According to PBEsol, a Hf-on-Gd substitution (Hf_Gd) in Gd1 Ir2 in Fd-3m, No. 227 (1 out of 8) has a lattice constant a of 7.491 Å, a mean distance from the doped site to its 16 nearest neighbours of 3.103 Å and a change in volume per atom of -0.893 %.